Calculated properties

With r²SCAN+D3(BJ), we obtain for YBiOS2 (Ima2) an orientationally averaged effective hole mass (harmonic average) of 0.633 mₑ.
Calculations on Al3InAs2Sb2 (#160) with TASK yield an orientationally averaged effective hole mass (harmonic average) of 0.240 mₑ.
Calculations on InCsS2 (#166) with DFT (PBEsol) (remark: doubtful) yield an orientationally averaged effective hole mass (harmonic average) of 0.690 mₑ.
Calculations on AuCaO2 (#12) with TASK yield an orientationally averaged effective hole mass (harmonic average) of 0.606 mₑ.
With TASK, we obtain for Ba3SSe2 (#164) an orientationally averaged effective hole mass (harmonic average) of 0.677 mₑ.
With TASK, we obtain for Li2Mg2SbBi (#99) an orientationally averaged effective hole mass (harmonic average) of 0.353 mₑ.
With rVV10, we obtain for Pt2ZrS2Se4 (#12) an orientationally averaged effective hole mass (harmonic average) of 0.671 mₑ.
Calculations on Cs2AsF5 (I4mm) with DFT-LDA (remark: doubtful) yield an orientationally averaged effective hole mass (harmonic average) of 5.952 mₑ.
With revTPSS, we obtain for HfZnN2 (#166) an orientationally averaged effective hole mass (harmonic average) of 0.580 mₑ.
Calculations on AlKSbH (#160) with AK13 yield an orientationally averaged effective hole mass (harmonic average) of 0.327 mₑ.
Calculations on LaHTeSe (Pm) with rMGGAC (remark: doubtful) yield an orientationally averaged effective hole mass (harmonic average) of 0.595 mₑ.
With HSE06 hybrid DFT, we obtain for GeHfO4 (C2221) (remark: doubtful) an orientationally averaged effective hole mass (harmonic average) of 2.653 mₑ.
Calculations on Al2CO (#166) with r²SCAN+rVV10 yield an orientationally averaged effective hole mass (harmonic average) of 0.619 mₑ.
Calculations on KHI2 (#166) with vdW-DF2 (remark: doubtful: it relaxed to a cell whose proportions differ from the given one's by over 8%) yield an orientationally averaged effective hole mass (harmonic average) of 0.876 mₑ, a C11 of 8.87 GPa, a C12 of 9.35 GPa, a C13 of 11.71 GPa and a C33 of 28.74 GPa.
Calculations on Al2CaGe2O8 (#147) with DFT (PBEsol) (remark: doubtful) yield an orientationally averaged effective hole mass (harmonic average) of 5.038 mₑ.
With GAM, we obtain for Mg4Ca2Te3S3 (#12) an orientationally averaged effective hole mass (harmonic average) of 0.454 mₑ and a ΔE_mix vs. P-3m1 CaMg2S3 and P-3m1 CaMg2Te3 of 81.14 meV atom⁻¹.